Simulation summary

Crystal; Symmetry; Case; Functional; Remark; Result
chalcopyrite CuInSe2; I-42d, No. 122; neutral Cu-on-Se antisite defect, 32-atom supercell; r2SCAN; doubtful; total magnetization of the cell 0.917 μB
SnPtSe4; C2/m; sheet, 2 layers; LDA; -; VBM depth below vacuum 5.55 eV